Calculated properties

When TlV2Cl8 (space group P-1, triclinic) is calculated with DFT-r2SCAN, the D_calc is 3.53 g/cm³, the formation energy ΔEcp relative to the most competing phases is 25 meV/atom and the E_coh per atom is 3.44 eV atom⁻¹.
We ran DFT-r2SCAN on Hf2CoCuGe2 (space group P2_1/m, monoclinic) and found that its D_calc is 11.23 g/cm³, its formation energy ΔEcp relative to the most competing phases is 2 meV/atom, its E_coh per atom is 5.44 eV atom⁻¹ and its DOS at EF is 0.33 per eV per atom.
We ran DFT-r2SCAN on Mn6Rh6Ga3Ge (space group R-3m, rhombohedral) and found that its D_calc is 9.25 g/cm³, its formation energy ΔEcp relative to the most competing phases is 12 meV/atom, its E_coh per atom is 4.57 eV atom⁻¹ and its DOS at EF is 0.35 per eV per atom.
We ran r2SCAN+rVV10 on Cs4MgF6 (space group R-3c, rhombohedral) and found that its D_calc is 4.71 g/cm³, its formation energy ΔEcp relative to the most competing phases is 19 meV/atom and its E_coh per atom is 4.14 eV atom⁻¹.